Simulation summary

compound & space group & theory & result \\
\hline
AlSe & R3m & r2SCAN+rVV10 & conduction-band effective mass parallel to the ab plane 0.43 m_0; electron effective mass along [001] 0.61 m_0 \\
ThCu3Al2 & Cmmm & DFT-r2SCAN & bandwidth of hyperbolic dispersion 0.00 eV; mean ε2 over 800–2500 nm (interband only, no Drude term) 35 \\
Li2PtF6 & P4_2/mnm & DFT-r2SCAN & Pt 5d orbital occupancy per atom 7.4; occupied Pt 5d band center relative to the valence band maximum -3.12 eV; F 2p orbital occupancy per atom 5.6; occupied F 2p band center relative to the valence band maximum -3.45 eV \\
Ca2PdCu4Ga3 & P-4m2 & DFT-r2SCAN & ħω_p (intraband, unscreened) 5.81 eV; smallest principal value of unscreened ħω_p 4.56 eV; lowest plasmon energy ħω_pl 12.46 eV; −ε1/ε2 at 633 nm 1.4; solar energy absorption of an opaque layer 25 %; visible light transmission (VLT) through a 10 nm film 39 % \\
LaSc5In4 & P4/mmm & DFT-r2SCAN & formation energy per atom -0.4 eV atom⁻¹ \\
InSiSe & R-3m & r2SCAN+rVV10 & In 5s orbital occupancy per atom 1.1; occupied In 5s band center relative to the valence band maximum -6.07 eV; In 5p orbital occupancy per atom 1.6; Si 3p orbital occupancy per atom 2.8; occupied Si 3p band center relative to the valence band maximum -3.53 eV; Se 4p orbital occupancy per atom 4.5 \\
NiCu4Zn5 & P4/mmm & DFT-r2SCAN & plasma frequency ωp 7.90 eV; rms Fermi velocity ⟨v_F²⟩^(1/2) 9.70 ×10⁵ m/s; ρ0 × λ 8.17 ×10⁻¹⁶ Ω m²; lowest Drude plasma frequency 7.62 eV; Drude plasma energy (maximum over directions) 8.03 eV; electrical resistivity times electron mean free path (ρ·λ) for transport along the best axis 7.63 ×10⁻¹⁶ Ω m² \\
SrMg4Rh2 & P4_2/mnm & DFT-r2SCAN & formation energy per atom -0.3 eV atom⁻¹ \\